hexagonal SiC (silicon carbide) in P63mc, Sc substituting for Si at the 90° Si-core basal Shockley partial, 4H polytype, Burgers vector 1/3⟨1-100⟩, line along ⟨11-20⟩, glide plane (0001), core structure: glide set, with the single-period reconstruction, one defect per 12.3 Å of line by r2SCAN (remark: this method missed its lab check in Si; the clean core has a lower form, which was corrected for) => binding energy to the dislocation (positive = attractive) at a Fermi level 0.51 eV above the VBM 2.64 eV, binding energy to the dislocation (positive = attractive) at a Fermi level 2.07 eV above the VBM 1.26 eV